DFT results

orthorhombic LaAcN2 (Pna2_1), (010) surface, atoms: as cut | r2SCAN+rVV10 | ionisation potential from a semi-local functional 2.65 eV | electron affinity χ from a semilocal functional 1.87 eV
(100)-oriented orthorhombic cesium sodium gallium arsenide Cs$_2$NaGaAs$_2$ surface (No. 72) | r2SCAN+rVV10 | ionisation potential from a semi-local functional 2.22 eV | electron affinity χ from a semilocal functional 0.66 eV
(001)-oriented tetragonal Li$_2$Rb$_2$SeS surface (No. 99) | r2SCAN+rVV10 | ionisation potential from a semi-local functional 2.56 eV | electron affinity χ from a semilocal functional -0.60 eV
(01-12)-oriented rhombohedral Cs$_3$BS$_3$ surface (No. 167) | r2SCAN meta-GGA | ionisation potential from a semi-local functional 3.80 eV | electron affinity χ from a semilocal functional 1.17 eV
Sr6PbZr(BO3)6 (R-3), (02-21) surface | r2SCAN+rVV10 (remark: about 1.7 eV less on a face of like energy) | ionisation potential from a semi-local functional 5.29 eV | electron affinity χ from a semilocal functional 1.10 eV
Cs6SiTeF8 (Fm-3m), (110) surface | r2SCAN+rVV10 (remark: the crystal distorts in a learned potential) | ionisation potential from a semi-local functional 2.07 eV | electron affinity χ from a semilocal functional -1.00 eV
RbKNa2Bi2Si2O7(CO3)2 (P2), (001) surface, against: Si | r2SCAN+rVV10 | ionisation potential from a semi-local functional 4.15 eV | electron affinity χ from a semilocal functional 0.43 eV
Cs9AsTe3 (Pm-3m), (111) surface | r2SCAN+rVV10 | ionisation potential from a semi-local functional 1.67 eV | electron affinity χ from a semilocal functional 0.85 eV
TaSe2Br2 (C2/m), (001) surface, against: TiO2 | r2SCAN+rVV10 | ionisation potential from a semi-local functional 5.15 eV | electron affinity χ from a semilocal functional 4.28 eV
(0001)-oriented rhombohedral magnesium thioaluminate surface (No. 166) | r2SCAN+rVV10 | ionisation potential from a semi-local functional 5.60 eV | electron affinity χ from a semilocal functional 3.12 eV
Cd2Zn2(SH)S3Br (P21/m), (001) surface | r2SCAN+rVV10 | ionisation potential from a semi-local functional 6.93 eV | electron affinity χ from a semilocal functional 4.74 eV
(010)-oriented monoclinic cadmium zinc oxide CdZn$_3$O$_4$ surface (No. 8) | r2SCAN+rVV10 (remark: from the mean of two faces 0.6 eV apart) | ionisation potential from a semi-local functional 6.02 eV | electron affinity χ from a semilocal functional 5.32 eV
Bi2Zr5O13 (P21/c), (010) surface | r2SCAN meta-GGA | ionisation potential from a semi-local functional 5.69 eV | electron affinity χ from a semilocal functional 2.75 eV
(010)-oriented orthorhombic cesium magnesium telluride Cs$_2$MgTe$_2$ surface (No. 72) | r2SCAN+rVV10 | ionisation potential from a semi-local functional 3.66 eV | electron affinity χ from a semilocal functional 0.88 eV
Ba2Sr2O(O2)3 (Pmma), (010) surface | r2SCAN+rVV10 (remark: from the mean of two faces 0.8 eV apart) | ionisation potential from a semi-local functional 3.60 eV | electron affinity χ from a semilocal functional 0.32 eV
(001)-oriented monoclinic MgLiCs$_2$AsTe surface (No. 11) | r2SCAN+rVV10 | ionisation potential from a semi-local functional 1.80 eV | electron affinity χ from a semilocal functional 0.03 eV
Sc2GaAlO6 (P21/c), (11-2) surface, against: SiC | r2SCAN meta-GGA | ionisation potential from a semi-local functional 7.66 eV | electron affinity χ from a semilocal functional 2.38 eV
(10-1)-oriented monoclinic AlGa$_2$InHg$_2$S$_8$ surface (No. 5) | r2SCAN meta-GGA | ionisation potential from a semi-local functional 7.14 eV | electron affinity χ from a semilocal functional 5.11 eV
(11-20)-oriented rhombohedral Fr$_3$SbTe$_3$ surface (No. 160), atoms: as cut | r2SCAN+rVV10 | ionisation potential from a semi-local functional 3.68 eV | electron affinity χ from a semilocal functional 2.20 eV
(201)-oriented orthorhombic yttrium hafnium tantalum oxide YHfTaO$_6$ surface (No. 19), against: GaAs | r2SCAN meta-GGA (remark: about 0.8 eV more on a face of like energy) | ionisation potential from a semi-local functional 6.69 eV | electron affinity χ from a semilocal functional 1.97 eV
(010)-oriented orthorhombic AlKOS surface (No. 64) | r2SCAN+rVV10 | ionisation potential from a semi-local functional 4.15 eV | electron affinity χ from a semilocal functional 0.40 eV
(10-10)-oriented wurtzite beryllium selenide surface, against: CdTe | r2SCAN+rVV10 | ionisation potential from a semi-local functional 6.11 eV | electron affinity χ from a semilocal functional 2.47 eV
(010)-oriented orthorhombic GeNb$_2$Mo$_4$S$_{12}$ surface (No. 58), against: TiO2 | r2SCAN meta-GGA | ionisation potential from a semi-local functional 5.08 eV | electron affinity χ from a semilocal functional 4.34 eV
(0001)-oriented trigonal MgAs$_2$O$_6$ surface (No. 162) | r2SCAN+rVV10 | ionisation potential from a semi-local functional 6.67 eV | electron affinity χ from a semilocal functional 2.60 eV